cubic Sc₃AlN₄ in Pm3̄m, -1.5% uniaxial deformation along [001] by PET-OMAD-S (machine-learned potential) → energy relative to the unstrained structure 2.949 meV atom⁻¹, uniaxial tensile stress (negative in compression) -6.099 GPa
magnesite (MgCO₃) in R3̄c, +0.75% biaxial strain parallel to (0001) by PET-OMat-S (machine-learned potential) → energy relative to the unstrained structure 0.983 meV atom⁻¹, ⟨σ∥⟩ (tension positive) 2.127 GPa
Ga3NP2 in Imm2, +1.6% biaxial strain in the (001) plane by r²SCAN → energy relative to the unstrained structure 4.455 meV atom⁻¹, ⟨σ∥⟩ (tension positive) 2.617 GPa
hexagonal GaS, +3% axial strain along [112̄0] at fixed cross-section by optB88-vdW → energy relative to the unstrained structure 6.239 meV atom⁻¹, uniaxial tensile stress (negative in compression) 2.907 GPa
α-PbO2-type GeO₂, shear strain of +5.4% between the [001] and [010] directions by AM05 → energy relative to the unstrained structure 9.763 meV atom⁻¹, shear stress component 6.126 GPa
SrNiAuCd in R3m, +4.5% biaxial strain in the (11-20) plane by LDA (remark: doubtful) → energy relative to the unstrained structure 20.81 meV atom⁻¹
trigonal BaTiP₂S₈ in P3̄, +1.5% biaxial strain parallel to (0001) by PBEsol → energy relative to the unstrained structure 2.512 meV atom⁻¹, ⟨σ∥⟩ (tension positive) 1.232 GPa
cubic GaAl₃N₄ in P4̄3m, +1.5% (111) biaxial strain, out-of-plane dimension fixed by PET-OMAD-S+D3(BJ) (machine-learned potential) → energy relative to the unstrained structure 7.242 meV atom⁻¹, ⟨σ∥⟩ (tension positive) 7.107 GPa
Zn4SSe2Te in I-42m, -1% uniaxial strain along [001] by PET-OMAD-S (machine-learned potential) → energy relative to the unstrained structure 0.308 meV atom⁻¹, uniaxial tensile stress (negative in compression) -0.428 GPa
B20 CoSi in P2₁3, +1.2% uniaxial deformation along [110] by PBEsol → energy relative to the unstrained structure 1.516 meV atom⁻¹, uniaxial tensile stress (negative in compression) 3.791 GPa
tetragonal YScV₂O₈ in I4̄, -0.75% biaxial strain parallel to (001) by LDA → energy relative to the unstrained structure 1.262 meV atom⁻¹, ⟨σ∥⟩ (tension positive) -2.580 GPa
chalcopyrite CuGaTe2 in I-42d, +1.5% uniaxial strain along [001] by optB88-vdW → energy relative to the unstrained structure 1.355 meV atom⁻¹, uniaxial tensile stress (negative in compression) 0.622 GPa
orthorhombic KAlSeTe in I2₁2₁2₁, +1.2% uniaxial deformation along [010] by r²SCAN → energy relative to the unstrained structure 0.574 meV atom⁻¹, uniaxial tensile stress (negative in compression) 0.472 GPa
tetragonal PbO, +0.8% uniaxial deformation along [100] by r²SCAN+rVV10 → energy relative to the unstrained structure 0.005 meV atom⁻¹, uniaxial tensile stress (negative in compression) 0.011 GPa
rhombohedral Sn₉Si in R3m, +2% biaxial strain parallel to (0001) by PET-MAD-S 1.6 (machine-learned potential) → energy relative to the unstrained structure 7.162 meV atom⁻¹, ⟨σ∥⟩ (tension positive) 1.651 GPa
trigonal Hg₃SSe₂ in P3m1, -2.4% uniaxial deformation along [112̄0] by PBEsol → energy relative to the unstrained structure 1.907 meV atom⁻¹, uniaxial tensile stress (negative in compression) -0.952 GPa